First-principles data

HSE06 with spin-orbit coupling, on the junction's k-mesh gives monoclinic Ga3InMg4Sb4Se4 in Pm a calculated band gap of the junction's crystal, with spin-orbit coupling of 0.96 eV. HSE06 with spin-orbit coupling, on the junction's k-mesh gives SbSeS5 in P1 a calculated band gap of the junction's crystal, with spin-orbit coupling of 2.35 eV. HSE06 with spin-orbit coupling, on the junction's k-mesh gives tetragonal AlGa2InAs4 in I-42m (donors: 5, acceptors: 5, bias: 0.3) a calculated band gap of the junction's crystal, with spin-orbit coupling of 1.20 eV. HSE06 with spin-orbit coupling, on the junction's k-mesh gives Cd2GeSiAs4 in I-4 (donors: 10, acceptors: 10, bias: 0.3) a calculated band gap of the junction's crystal, with spin-orbit coupling of 0.96 eV. HSE06 with spin-orbit coupling, on the junction's k-mesh predicts that orthorhombic BiMg2KSe in Cmcm has a calculated band gap of the junction's crystal, with spin-orbit coupling of 1.59 eV.